magnesium oxide (MgO) (Fm$\bar{3}$m), O PKA, E$_{PKA}$ = 74 eV, single run, coordination 6 Mg, 184-atom box, 0 K, recoil angle ≈3° to [211] and 33° to a PKA-to-neighbor bond vector, impact parameter b = 1.1 Å for Mg 1.8 Å ahead by r2SCAN molecular dynamics → number of vacant Mg sites left 0.00, number of vacant O sites left 1, number of atoms left out of place (interstitial, shifted or on another element's site) 2, number of atoms that took a like atom's site 1, final distance of the struck atom from its site 5.1 Å